{"formula": "hexagonal hafnium carbide (HfC)", "sg": "P6₃/mmc", "case": "(0001) slab, film thickness 7.0 Å", "xc": "GGA-PBE", "average distance from each atom to its closest neighbor [angstrom]": 2.223, "height difference between the highest and lowest nuclei in the film [angstrom]": 4.488, "shortest nearest-neighbor distance [angstrom]": 2.223}
{"formula": "orthorhombic CoAuSi₂(100) slab", "sg": "Pmn2₁", "case": "film thickness 3.5 Å", "xc": "GGA-PBE", "average distance from each atom to its closest neighbor [angstrom]": 2.238, "height difference between the highest and lowest nuclei in the film [angstrom]": 2.366, "shortest nearest-neighbor distance [angstrom]": 2.142}
{"formula": "orthorhombic ordered Sn₀.₅Ge₀.₅O₂(010) slab", "sg": "Cmmm", "case": "film thickness 13.1 Å", "xc": "GGA-PBEsol", "average distance from each atom to its closest neighbor [angstrom]": 1.933, "height difference between the highest and lowest nuclei in the film [angstrom]": 12.47, "shortest nearest-neighbor distance [angstrom]": 1.850}
{"formula": "rhombohedral MgZnSSe(112̄0) slab", "sg": "R3m", "case": "film thickness 6.0 Å", "xc": "GGA-PBEsol", "average distance from each atom to its closest neighbor [angstrom]": 2.355, "height difference between the highest and lowest nuclei in the film [angstrom]": 4.544, "shortest nearest-neighbor distance [angstrom]": 2.240}
{"formula": "tin antimonide (SnSb)", "case": "(100)-oriented slab, thickness ≈ 15 Å, Si substituted for the outermost Sn", "xc": "GGA-PBEsol", "average distance from each atom to its closest neighbor [angstrom]": 2.910, "vertical distance between the top and bottom atoms [angstrom]": 11.89, "nearest-neighbor distance between a substituted site and the rest of the film [angstrom]": 2.761}
{"formula": "monoclinic InGaSeTe(100) slab", "sg": "C2", "case": "film thickness 4.2 Å", "xc": "GGA-PBE", "average distance from each atom to its closest neighbor [angstrom]": 2.672, "height difference between the highest and lowest nuclei in the film [angstrom]": 3.185, "shortest nearest-neighbor distance [angstrom]": 2.492}
{"formula": "Fe", "sg": "Fm-3m", "case": "(001) surface, 10.2 Å film", "xc": "GGA-PBEsol", "average distance from each atom to its closest neighbor [angstrom]": 2.396, "height difference between the highest and lowest nuclei in the film [angstrom]": 9.131, "shortest nearest-neighbor distance [angstrom]": 2.350}
{"formula": "trigonal TaNbCN(112̄0) slab", "sg": "P3m1", "case": "film thickness 7.5 Å", "xc": "r²SCAN", "average distance from each atom to its closest neighbor [angstrom]": 2.095, "height difference between the highest and lowest nuclei in the film [angstrom]": 5.981, "shortest nearest-neighbor distance [angstrom]": 1.994}
{"formula": "TaAsCl", "sg": "R3m", "case": "sheet, 3 layers", "xc": "PBE+D3(BJ)", "average distance from each atom to its closest neighbor [angstrom]": 2.586, "vertical distance between the top and bottom atoms [angstrom]": 17.76, "average interlayer spacing [angstrom]": 6.962}
{"formula": "rhombohedral ordered GaP₀.₄As₀.₆(112̄0) slab", "sg": "R3m", "case": "film thickness 6.0 Å", "xc": "GGA-PBE", "average distance from each atom to its closest neighbor [angstrom]": 2.411, "height difference between the highest and lowest nuclei in the film [angstrom]": 4.574, "shortest nearest-neighbor distance [angstrom]": 2.345}
{"formula": "monoclinic MnCu₅(001) slab", "sg": "P2/m", "case": "film thickness 12.7 Å", "xc": "GGA-PBE", "average distance from each atom to its closest neighbor [angstrom]": 2.570, "height difference between the highest and lowest nuclei in the film [angstrom]": 10.60, "shortest nearest-neighbor distance [angstrom]": 2.559}
{"formula": "orthorhombic AuGa(001) slab", "sg": "Pnma", "case": "film thickness 9.4 Å", "xc": "r²SCAN", "average distance from each atom to its closest neighbor [angstrom]": 2.623, "height difference between the highest and lowest nuclei in the film [angstrom]": 8.555, "shortest nearest-neighbor distance [angstrom]": 2.590}
{"formula": "MoP", "sg": "P-6m2", "case": "(11-20) surface, 9.6 Å film", "xc": "GGA-PBEsol", "average distance from each atom to its closest neighbor [angstrom]": 2.406, "height difference between the highest and lowest nuclei in the film [angstrom]": 8.293, "shortest nearest-neighbor distance [angstrom]": 2.357}
{"formula": "orthorhombic IrCo₅(010) slab", "sg": "Cmmm", "case": "film thickness 15.8 Å", "xc": "GGA-PBEsol", "average distance from each atom to its closest neighbor [angstrom]": 2.457, "height difference between the highest and lowest nuclei in the film [angstrom]": 14.03, "shortest nearest-neighbor distance [angstrom]": 2.421}
{"formula": "tetragonal Al₂CoCu(110) slab", "sg": "P4/mmm", "case": "film thickness 6.0 Å", "xc": "GGA-PBEsol", "average distance from each atom to its closest neighbor [angstrom]": 2.454, "height difference between the highest and lowest nuclei in the film [angstrom]": 4.197, "shortest nearest-neighbor distance [angstrom]": 2.378}
{"formula": "InAlPAs", "sg": "P3m1", "case": "(11-20) surface, 8.2 Å film", "xc": "GGA-PBEsol", "average distance from each atom to its closest neighbor [angstrom]": 2.414, "height difference between the highest and lowest nuclei in the film [angstrom]": 6.614, "shortest nearest-neighbor distance [angstrom]": 2.315}
{"formula": "tetragonal Ta₄N₅(001) slab", "sg": "I4/m", "case": "film thickness 6.4 Å", "xc": "GGA-PBE", "average distance from each atom to its closest neighbor [angstrom]": 2.068, "height difference between the highest and lowest nuclei in the film [angstrom]": 4.770, "shortest nearest-neighbor distance [angstrom]": 2.000}
{"formula": "white tin (tin)", "case": "(110) slab, film thickness 8.2 Å", "xc": "GGA-PBEsol", "average distance from each atom to its closest neighbor [angstrom]": 2.967, "height difference between the highest and lowest nuclei in the film [angstrom]": 6.180, "shortest nearest-neighbor distance [angstrom]": 2.967}
{"formula": "WC-type niobium nitride(112̄0) slab", "case": "film thickness 13.3 Å", "xc": "GGA-PBE", "average distance from each atom to its closest neighbor [angstrom]": 2.184, "height difference between the highest and lowest nuclei in the film [angstrom]": 11.65, "shortest nearest-neighbor distance [angstrom]": 2.058}
{"formula": "1T-SnSe2", "sg": "P-3m1", "case": "sheet, 3 layers", "xc": "PBE+D3(BJ)", "average distance from each atom to its closest neighbor [angstrom]": 2.729, "vertical distance between the top and bottom atoms [angstrom]": 15.23, "average interlayer spacing [angstrom]": 6.021}
{"formula": "orthorhombic Si₃C(100) slab", "sg": "Pmn2₁", "case": "film thickness 10.0 Å", "xc": "GGA-PBEsol", "average distance from each atom to its closest neighbor [angstrom]": 1.864, "height difference between the highest and lowest nuclei in the film [angstrom]": 8.307, "shortest nearest-neighbor distance [angstrom]": 1.781}
{"formula": "monoclinic ordered CoGe₀.₅Si₀.₅(100) slab", "sg": "P2₁", "case": "film thickness 9.1 Å", "xc": "GGA-PBE", "average distance from each atom to its closest neighbor [angstrom]": 2.339, "height difference between the highest and lowest nuclei in the film [angstrom]": 7.799, "shortest nearest-neighbor distance [angstrom]": 2.285}
{"formula": "PbSiGe2", "sg": "P3m1", "case": "(11-20) surface, 6.2 Å film", "xc": "GGA-PBEsol", "average distance from each atom to its closest neighbor [angstrom]": 2.506, "height difference between the highest and lowest nuclei in the film [angstrom]": 4.901, "shortest nearest-neighbor distance [angstrom]": 2.380}
{"formula": "tetragonal SrPd₂As₂(100) slab", "sg": "I4/mmm", "case": "film thickness 8.7 Å", "xc": "GGA-PBEsol", "average distance from each atom to its closest neighbor [angstrom]": 2.599, "height difference between the highest and lowest nuclei in the film [angstrom]": 6.977, "shortest nearest-neighbor distance [angstrom]": 2.453}
{"formula": "orthorhombic NiGe", "sg": "Pnma", "case": "(100) surface, 10.8 Å film", "xc": "GGA-PBE", "average distance from each atom to its closest neighbor [angstrom]": 2.374, "height difference between the highest and lowest nuclei in the film [angstrom]": 10.05, "shortest nearest-neighbor distance [angstrom]": 2.336}
{"formula": "ordered Bi₂Te₀.₅S₂.₅", "case": "2D sheet", "xc": "GGA-PBE", "average distance from each atom to its closest neighbor [angstrom]": 2.819, "vertical distance between the top and bottom atoms [angstrom]": 7.041, "cell parameter a [angstrom]": 4.118, "unit-cell parameter b [angstrom]": 7.124, "average distance from Te to its 3 nearest neighbors [angstrom]": 3.164, "average distance from S to its 3 nearest neighbors [angstrom]": 2.816}
{"formula": "rhombohedral BiSbSeTe₂", "sg": "R3m", "case": "2D sheet, 2 monolayers", "xc": "PBE+D3(BJ)", "average distance from each atom to its closest neighbor [angstrom]": 3.013, "vertical distance between the top and bottom atoms [angstrom]": 17.06, "average interlayer spacing [angstrom]": 9.902}
{"formula": "orthorhombic Pb₃S₂Se(001) slab", "sg": "Immm", "case": "film thickness 12.7 Å", "xc": "GGA-PBEsol", "average distance from each atom to its closest neighbor [angstrom]": 2.787, "height difference between the highest and lowest nuclei in the film [angstrom]": 10.66, "shortest nearest-neighbor distance [angstrom]": 2.756}
{"formula": "orthorhombic FeCoTe₂(100) slab", "sg": "Imm2", "case": "film thickness 7.9 Å", "xc": "GGA-PBEsol", "average distance from each atom to its closest neighbor [angstrom]": 2.435, "height difference between the highest and lowest nuclei in the film [angstrom]": 6.320, "shortest nearest-neighbor distance [angstrom]": 2.311}
{"formula": "tetragonal tin monophosphide(100) slab", "case": "film thickness 7.6 Å", "xc": "GGA-PBEsol", "average distance from each atom to its closest neighbor [angstrom]": 2.584, "height difference between the highest and lowest nuclei in the film [angstrom]": 5.559, "shortest nearest-neighbor distance [angstrom]": 2.557}
{"formula": "YPtGa", "sg": "P-62m", "case": "(10-10) surface, 18.9 Å film", "xc": "r²SCAN", "average distance from each atom to its closest neighbor [angstrom]": 2.739, "height difference between the highest and lowest nuclei in the film [angstrom]": 17.52, "shortest nearest-neighbor distance [angstrom]": 2.621}
{"formula": "tetragonal Nb₃B₂(100) slab", "sg": "P4/mbm", "case": "film thickness 6.2 Å", "xc": "GGA-PBEsol", "average distance from each atom to its closest neighbor [angstrom]": 2.125, "height difference between the highest and lowest nuclei in the film [angstrom]": 4.891, "shortest nearest-neighbor distance [angstrom]": 1.756}